{"compound": "defect chalcopyrite zinc gallium selenide", "space_group": "#82", "method": "r2SCAN+rVV10", "r2SCAN-BTE phonon thermal conductivity at 300 K, maximised over all directions [W/(m K)]": 10.15}
{"compound": "Co4 Pt5", "space_group": "#139", "method": "DFT-r2SCAN", "maximum local magnetic moment [μB]": 2.19, "saturation magnetization [T]": 0.96, "modulus of the electron spin polarization P(E_F) [%]": 42, "energetic preference for ferromagnetism over the lowest-lying alternative ordering [meV per magnetic atom]": 94}
{"compound": "Ta2N (ditantalum nitride)", "space_group": "#162", "method": "Ziman's formula (on r2SCAN's electron-phonon coupling, with PBEsol's spin-orbit correction)", "relative temperature coefficient of the electron-phonon resistivity, d(ln ρ)/dT, at 300 K [% per K]": 0.371}
{"compound": "As1 In1 Te3(100) slab", "space_group": "#14", "method": "DFT-r2SCAN", "ionization energy [eV]": 4.9}
{"compound": "As1 Rh1 Ti1(101) slab", "space_group": "#62", "method": "DFT-r2SCAN", "surface energy per unit area [J/m2]": 1.8}
{"compound": "sodalite-type Cd4Al6O12Te(110) slab", "method": "DFT-r2SCAN", "remark": "may be polar", "surface energy per unit area [J/m2]": 1.5}
{"compound": "Hg3 Mg1 Se4", "space_group": "#121", "method": "r2SCAN+rVV10", "E_f [eV atom⁻¹]": -0.5}